heavily V-doped ZnO (P6₃mc) at a doping level of 5.9×10²⁰ cm⁻³ (1.39% of Zn replaced), periodically repeated neutral dopants, lattice constants fixed at the undoped r2SCAN values by DFT (r2SCAN) (remark: the same calculation in HSE06 missed its lab check) => spin-orbit-induced relative change in m*_opt of the undoped host at equivalent rigid-band electron doping 0.0 %
F-43m phase of BAs with Mg-for-B substitution at 3.12% of the B positions (doping level 1.1×10²¹ cm⁻³), periodically repeated neutral dopants, lattice constants fixed at the undoped r2SCAN values by DFT (r2SCAN) (remark: the same calculation in HSE06 missed its lab check) => spin-orbit-induced change in the Drude effective mass of the dopant-free host with the same number of holes in rigid bands 10 %
wurtzite CdS (P6₃mc) containing 1.2×10²¹ cm⁻³ of Al on the Cd site (6.25% substitution), periodically repeated neutral impurities, r2SCAN+rVV10 lattice of the pure host by DFT (r2SCAN) (remark: the same calculation in HSE06 missed its lab check) => spin-orbit-induced relative change in m*_opt of the undoped host at equivalent rigid-band electron doping 0.0 %
F-43m phase of GaSb with Se-for-Sb substitution at 6.25% of the Sb positions (doping level 1.1×10²¹ cm⁻³), periodically repeated neutral impurities, r2SCAN+rVV10 lattice of the pure host by DFT (r2SCAN) (remark: the same calculation in HSE06 missed its lab check) => spin-orbit-induced relative change in m*_opt of the undoped host at equivalent rigid-band electron doping 2 %
Pmc21 MgZnO2 doped with 1.3×10^21 cm^-3 Sb on Zn sites (6.25% substitution), ordered alloy, periodic array of neutral dopants, at the undoped r2SCAN lattice, site symmetry m by DFT (r2SCAN) (remark: the same calculation in HSE06 missed its lab check; another form is close in energy, and other methods may prefer it) => spin-orbit-induced relative change in m*_opt of the undoped host at equivalent rigid-band electron doping 0.0 %
cubic BN (F-43m) with Be on 1.56% of the B sites (1.3×10²¹ cm⁻³), periodic array of neutral dopants, at the undoped r2SCAN lattice by DFT (r2SCAN) (remark: the same calculation in HSE06 missed its lab check) => spin-orbit-induced change in the Drude effective mass of the dopant-free host with the same number of holes in rigid bands 1 %
wurtzite CdSe (P63mc) with Br on 2.78% of the Se sites (4.9×10²⁰ cm⁻³), periodic array of neutral dopants, at the undoped r2SCAN+rVV10 lattice by DFT (r2SCAN) (remark: the same calculation in HSE06 missed its lab check) => spin-orbit-induced relative change in m*_opt of the undoped host at equivalent rigid-band electron doping 0.0 %